r2SCAN on r2SCAN+rVV10 geometries gives an O atom (in C5H7O2, which has no bond to the surface; bonded to C; accepting 3 H bonds from N; one of 2 alike) of reacted acetylacetone (enol) (split into C5H7O2 (with no bond to the surface) and H (on N)) on β-Si$_{3}$N$_{4}$(10$\bar{1}$0) surface with 4.5 NH$_{2}$ and 4.5 NH groups per nm² (coverage 0.76 per nm²) (remark: other products may be lower) a Bader charge on O in the ground state of -1.23 e, a Bader charge on O in the core-hole state, including the charge of the hole of -0.73 e, a Bader electron gain ΔN of the adsorbate in response to core ionization (overestimates the transferred charge) of 0.11 and a range of initial-state O 1s core-level shifts among like atoms (max − min) of 0.09 eV.
harmonic transition-state theory on optB88-vdW//rev-vdW-DF2 gives the reaction AlH2(acac)* → AlH(acac)* + H* on Al/Cu-terminated η2-CuAl(001) (axes b < c < a) (acac: acetylacetonate) (remark: the same calculation in rev-vdW-DF2 missed its lab check on barriers) a log10 of the forward rate coefficient in s⁻¹ at 200 °C of 7.4, a log10 of the forward rate coefficient in s⁻¹ at 300 °C of 8.4, a log10 of the forward rate coefficient in s⁻¹ at 400 °C of 9.2, a log10 of the backward rate constant in site⁻¹ s⁻¹ at 300 °C and unit coverages of 8.4 and a log₁₀ of the surface reaction probability per collision from the gas phase at 300 °C of 0.0.
r2SCAN with HSE06 band edges + a polaron self-interaction correction gives Si-site Sr in silicon carbodiimide nitride (#41) (remark: the host's gap may be too narrow) a (2−/−) double acceptor level above the valence band of 2.44 eV and a (2−/−) double acceptor level below the conduction band of 3.33 eV.
DFT (r2SCAN) predicts that an In atom (bonded to 6 O; 3.16 Å from the defect) at interstitial H (charge -1; as H on metal; nearest metals In at 1.8 Å, In at 2.2 Å, Zn at 2.8 Å, In at 3.2 Å and Ga at 3.4 Å) in amorphous In-Ga-Zn-O (In:Ga:Zn = 3:2:1) (remark: such values missed their lab check, which had only other elements; a learned potential made the glass; usually not the lowest form at this charge) has a QCC C_Q for In-115 of 156 MHz and an EFG asymmetry parameter η of 0.89.